{"formula": "orthorhombic Ag4Co", "sg": "Ibam", "xc": "PBEsol+DMFT", "maximum long-time d-shell magnetic moment in the paramagnetic phase [Bohr magnetons]": 1.412, "maximum equal-time d-shell moment [Bohr magnetons]": 1.746, "m*/m_band": 5.143}
{"formula": "trigonal Co6IrGe4", "sg": "P3m1", "xc": "PBEsol+DMFT", "maximum long-time d-shell magnetic moment in the paramagnetic phase [Bohr magnetons]": 0.785, "maximum equal-time d-shell moment [Bohr magnetons]": 1.597, "m*/m_band": 1.746}
{"formula": "Ti2VSe6", "sg": "C2/m", "xc": "PBEsol+DMFT", "maximum long-time d-shell magnetic moment in the paramagnetic phase [Bohr magnetons]": 0.898, "maximum equal-time d-shell moment [Bohr magnetons]": 1.976, "m*/m_band": 1.593}
{"formula": "tetragonal LaNiAs2", "sg": "P4/nmm", "case": "+2% (001) biaxial strain", "xc": "PBEsol+DMFT", "maximum long-time d-shell magnetic moment in the paramagnetic phase [Bohr magnetons]": 0.081, "maximum equal-time d-shell moment [Bohr magnetons]": 0.999, "m*/m_band": 1.184}
{"formula": "cubic Ni3Si", "sg": "Fm-3m", "xc": "PBEsol+DMFT", "maximum long-time d-shell magnetic moment in the paramagnetic phase [Bohr magnetons]": 0.104, "maximum equal-time d-shell moment [Bohr magnetons]": 0.995, "m*/m_band": 1.405}
{"formula": "Co3Ni4", "sg": "R3", "case": "+3% shear strain between [1-100] and [0001]", "xc": "PBEsol+DMFT", "maximum long-time d-shell magnetic moment in the paramagnetic phase [Bohr magnetons]": 0.984, "maximum equal-time d-shell moment [Bohr magnetons]": 1.664, "m*/m_band": 2.385}
{"formula": "tetragonal Co5AlCu", "sg": "I4mm", "case": "+0.8% (001) biaxial strain", "xc": "PBEsol+DMFT", "maximum long-time d-shell magnetic moment in the paramagnetic phase [Bohr magnetons]": 0.961, "maximum equal-time d-shell moment [Bohr magnetons]": 1.652, "m*/m_band": 2.404}
{"formula": "monoclinic Na2VS2F", "sg": "C2/m", "case": "under 8 GPa", "xc": "PBEsol+DMFT", "maximum long-time d-shell magnetic moment in the paramagnetic phase [Bohr magnetons]": 0.964, "maximum equal-time d-shell moment [Bohr magnetons]": 2.071, "m*/m_band": 1.985}
{"formula": "CoPd2Ni4", "sg": "R3m", "xc": "PBEsol+DMFT", "maximum long-time d-shell magnetic moment in the paramagnetic phase [Bohr magnetons]": 1.548, "maximum equal-time d-shell moment [Bohr magnetons]": 1.875, "m*/m_band": 3.012}
{"formula": "monoclinic NbPt3", "sg": "P2_1/m", "case": "-1.2% (010) biaxial strain", "xc": "PBEsol+DMFT", "maximum long-time d-shell magnetic moment in the paramagnetic phase [Bohr magnetons]": 0.084, "maximum equal-time d-shell moment [Bohr magnetons]": 1.709, "m*/m_band": 1.050}
{"formula": "rhombohedral BaCrS2O8", "sg": "R-3", "xc": "PBEsol+DMFT", "maximum long-time d-shell magnetic moment in the paramagnetic phase [Bohr magnetons]": 3.900, "maximum equal-time d-shell moment [Bohr magnetons]": 3.937}
{"formula": "tetragonal MoCoPt2", "sg": "P4/mmm", "xc": "PBEsol+DMFT", "maximum long-time d-shell magnetic moment in the paramagnetic phase [Bohr magnetons]": 0.522, "maximum equal-time d-shell moment [Bohr magnetons]": 1.852, "m*/m_band": 1.455}